gaseous RuCp(dmpd), name: (cyclopentadienyl)(2,4-dimethylpentadienyl)ruthenium | G0W0@ωB97X-D3(BJ)//ωB97X-D3(BJ) (remark: not checked against measurements) | binding energy of occupied level 25 counted down from the HOMO, degenerate levels counted once: 22.5 eV | binding energy of occupied level 26 counted down from the HOMO, degenerate levels counted once: 24.5 eV | binding energy of occupied level 27 counted down from the HOMO, degenerate levels counted once: 25.8 eV | binding energy of occupied level 28 counted down from the HOMO, degenerate levels counted once: 26.8 eV